Computed values

Calculations on Ge3Sn2SiN8 in R-3m with PET-OMAD-S (machine-learned potential) yield a K$_{0}$ of 214 GPa.

With PBEsol, we obtain for FeTi2S2Se2 in C2/m a K$_{0}$ of 118 GPa.

Calculations on CdMgSSe in No. 156 with r²SCAN+D3(BJ)-ATM yield a K$_{0}$ of 56 GPa.

With PET-OMAD-S+D3(BJ) (machine-learned potential), we obtain for AlAs$_{3}$GaIn in No. 8 a K$_{0}$ of 66 GPa.

Calculations on MoO$_{6}$W in No. 38 with PBE+U yield a K$_{0}$ of 119 GPa.

With PET-OMat-S (machine-learned potential), we obtain for AsGePZn in No. 160 a K$_{0}$ of 60 GPa.

Calculations on NaLiPtH4 in I-4m2 with r2SCAN yield a K$_{0}$ of 30 GPa.

With PBEsol, we obtain for intermetallic Ru₂CoPtAl₄ in P4/mmm, no. 123 a K$_{0}$ of 209 GPa.

Calculations on normal spinel magnesium orthostannate with PBE yield a K$_{0}$ of 136 GPa.

Calculations on In2GaB3N3P3 in P31m with PET-OMat-S+D3(BJ) (machine-learned potential) yield a K$_{0}$ of 140 GPa.

With PBEsol, we obtain for AlInN$_{3}$Sc in No. 156 a K$_{0}$ of 213 GPa.

With MACE-MPA-0 (machine-learned potential), we obtain for AlB$_{2}$Ga$_{2}$N$_{8}$Sc$_{3}$ in No. 5 (remark: doubtful: it relaxed to a cell whose proportions differ from the given one's by over 8%) a K$_{0}$ of 172 GPa.

Calculations on In5PAs4 in R3m with SevenNet-l3i5 (machine-learned potential) yield a K$_{0}$ of 50 GPa.

Calculations on HfO$_{16}$Si$_{4}$Sn$_{2}$W in No. 115 with PET-MAD-S 1.6 (machine-learned potential) yield a K$_{0}$ of 215 GPa.

With SevenNet-l3i5 (machine-learned potential), we obtain for CN$_{2}$TaW$_{2}$ in No. 8 a K$_{0}$ of 362 GPa.

Calculations on AlMgO$_{8}$Sc$_{3}$Zn in No. 160 with SevenNet-l3i5 (machine-learned potential) yield a K$_{0}$ of 149 GPa.